DFT results

We ran HSEsol on the (100) surface of GaSb [I-4m2] (8.2 Å film) and found that its density of states within about 0.2 eV of the Fermi level is 0.316 states/eV per atom.

We ran BEEF-vdW on the Ti₂C(1 0 0) surface [Pnma, no. 62] (19.8 Å film) and found that its density of states within about 0.2 eV of the Fermi level is 0.798 states/eV per atom.

We ran HSE06 on the (11-20) surface of SrAl2H2 [P-3m1] (9.0 Å film) and found that its density of states within about 0.2 eV of the Fermi level is 0.334 states/eV per atom.

We ran PBEsol on the CoPt₂(10-10) surface [P-62m, no. 189] (6.3 Å film) and found that its density of states within about 0.2 eV of the Fermi level is 1.322 states/eV per atom, its spin polarisation near the Fermi level is -62.76 % and its largest spin moment on one atom is 2.155 μB.

We ran r²SCAN on the Nb₈W₂Mo(1 1 0) surface [C2/m, no. 12] (8.5 Å film) and found that its density of states within about 0.2 eV of the Fermi level is 0.869 states/eV per atom.

We ran HSEsol on the V₁₁Cr(0 1 0) surface [Cmmm, no. 65] (12.5 Å film) and found that its density of states within about 0.2 eV of the Fermi level is 1.138 states/eV per atom.

We ran r²SCAN on the (100) surface of Sc2Co2Zn [Immm] (7.9 Å film) and found that its density of states within about 0.2 eV of the Fermi level is 0.783 states/eV per atom.

When MgHf₂Ir₃ [P4/mmm, no. 123] is calculated with MS0 (remark: doubtful), the density of states within about 0.2 eV of the Fermi level is 0.419 states/eV per atom.